Crystal; Space group; Case; Theory; Remark; Result
bare W(110); -; C atom (bonded to H, O and 2 C) of intact adsorbed AlMe2(OiPr), coverage 0.88 per nm²; r²SCAN ΔSCF on r²SCAN+rVV10 geometries; "not checked against measurements; at best metastable, as a reacted form is lower"; "core-level C 1s binding-energy shift (relative to C bonded to H, O and 2 C in gaseous AlMe2(OiPr), after adding the adsorbate-free surface's work function) -0.74 eV; initial-state part of the C 1s shift (relative to C bonded to H, O and 2 C in gaseous AlMe2(OiPr), after adding the adsorbate-free surface's work function) 1.62 eV; final-state (screening) part of the C 1s shift (relative to C bonded to H, O and 2 C in gaseous AlMe2(OiPr), after adding the adsorbate-free surface's work function) -2.36 eV"
c-BAs; -; Sb_B, net magnetization 1 μB (q = +1), 0 μB (q = 0); HISS; such values missed their lab check; free-to-bound emission linewidth at 0 K (hole capture in charge state 0) 0.16 eV
PtAl₂; Fm3̄m, no. 225; fluorite-type structure, at 4 GPa hydrostatic pressure, shear on (001) along [110] with other stresses relaxed, stress and strain relative to the pressurized state; r²SCAN; -; "enthalpy of deformation (1.4% strain in shear) 0.5 meV per atom; enthalpy of deformation (3.5% strain in shear) 3.2 meV per atom; enthalpy of deformation (7% strain in shear) 12.5 meV per atom"
luzonite Ga₀.₇₅Al₀.₂₅As; P4̄3m, no. 215; Y_Al, chemically ordered alloy; HSE; -; only stable charge state 0.00 e
amorphous HfO2 with 6.7 OH per nm², then modified (OH replaced by Cl: 3.3 per nm²); -; recoil ejection of HfCl2 from the surface, kick along the outward normal to the group HfCl2 as a whole with ligands that it shared with its neighbours, which has 5 Hf-O and 2 Cl-Hf bonds to the surface and whose Hf lies 3.39 Å below the highest atom, 1.19 nm² cell at 0 K, one trajectory after a recoil of 19.18 eV, the departing fragment being the kicked atoms with any ligands that hung on them, less any that have broken away; r²SCAN molecular dynamics; "may be off, as the trajectory didn't conserve energy well; a learned potential made the glass"; "magnetization inside the outgoing fragment's atomic spheres at 14.8 fs 0.00 Bohr magnetons; magnetization inside the outgoing fragment's atomic spheres at 29.8 fs 0.00 Bohr magnetons; magnetization inside the outgoing fragment's atomic spheres at 46.3 fs 0.00 Bohr magnetons; magnetization inside the outgoing fragment's atomic spheres at 67.3 fs 0.00 Bohr magnetons; magnetization inside the outgoing fragment's atomic spheres at 88.3 fs 0.00 Bohr magnetons; magnetization inside the outgoing fragment's atomic spheres at 112.3 fs 0.00 Bohr magnetons"
a bilayer of GaSe-type GaInS2 (S-In-Ga-S from the bottom) on PtSe2 sliding from AbC AbbA to AbC BccB stacking; -; sites lettered from the bottom, anions in capitals, strained to a common lattice; LDA; not checked against measurements; "unit-cell parameter 3.669 angstrom; change in the electrostatic potential step (top vacuum minus bottom vacuum) -106.6 mV; half the magnitude of the change in 2D out-of-plane polarization on switching 0.472 pC/m; sliding barrier out of AbC AbbA stacking 22.65 meV per unit cell; area-normalized sliding barrier for sliding away from AbC AbbA stacking 1.942 meV/Å²; sliding barrier per unit cell out of AbC BccB stacking 15.77 meV per unit cell"
RhAl; Pm3̄m, no. 221; Sb impurity, chemical potentials bounded by the elemental phases or spontaneous vacancy formation, competing compounds not considered; PBEsol on r²SCAN geometries; "the same calculation in r2SCAN missed its lab check; this route is in doubt"; "equilibrium activation energy for diffusion by the Al vacancy mechanism, relative to its most stable site (Rh-rich limit) 1.63 eV; activation energy for Al-vacancy-mediated diffusion at equilibrium under Al-rich conditions, referenced to the most stable site 3.56 eV"
polar orthorhombic (Pca21) HfO₂ with Ag on 6.25% of the cation sites and compensating vacancies on 4.69% of the O sites; -; unstressed, disorder represented by a single Hf₃₀Ag₂O₆₁ quasirandom cell; r²SCAN+rVV10; -; "effective coordination number around Ag 4.4; mean bond length at Ag sites 2.360 angstrom; effective coordination number around Hf 6.5; mean bond length at Hf sites 2.120 angstrom; effective coordination number around O 3.3; mean bond length at O sites 2.122 angstrom"
ordered Hf₀.₅Zr₀.₅O₂; Pc, no. 7; (F_O + Sc_Hf) complex, polar orthorhombic phase, Hf and Zr in alternate (001) planes, charge 0, on the O site with 2 Hf at 2.04 to 2.13 Å and 1 Zr at 2.17 Å, atom: Hf with 6 O at 2.02 to 2.23 Å and 1 F at 2.25 Å, 2.3 Å from the defect; PBEsol ΔSCF on r²SCAN geometries; "such values missed their lab check, which had only other elements; the frozen core may make Hf's shifts 10 to 20% too large"; change in hafnium 4f binding energy from its perfect-crystal value 0.18 eV
atomic O on the N-terminated ε-TaN(10-11) surface; -; 8 O* per cell, areal density 9.5 nm⁻², weakest-binding O at its minimum-energy site, other O* staying adsorbed; rev-vdW-DF2; "the layer reconstructs the surface, and other reconstructions may be lower; metastable, as a structure with a displaced host atom lies lower"; "Δz of O from the topmost clean-surface atoms (positive outward) 0.56 angstrom; closest oxygen–tantalum contact distance 1.90 angstrom; d(O–O) to the nearest other atom of the adlayer 2.64 angstrom; Bader net atomic charge Q(O) -1.06 e"
CH₂CHCHCH₂ on Si-terminated h-MoSi₂(101̄1); -; -; r²SCAN+rVV10//rev-vdW-DF2; the same calculation in rev-vdW-DF2 missed its lab check; "chemisorption or physisorption energy (negative if bound) -1.77 eV; reaction energy of formation from gaseous CH₄ and gaseous H₂ 3.57 eV"
InGaZnO₄; P2/m, no. 10; (W_In + Va_Ga) complex, Ga and Zn ordered in rows, charge -1, spin 1/2, on the In site with 6 O at a mean 2.19 Å, about C1 symmetry, nucleus: Ga with 5 O at 1.79 to 2.14 Å, 3.62 Å from the atom with the most spin; HSE; "sensitive to the k-mesh; the isotropic part lacks core polarization"; "isotropic hyperfine parameter a(⁶⁹Ga) 24.1 MHz; ⁶⁹Ga anisotropic hyperfine parameter b (A∥ = a + 2b) 1.60 MHz"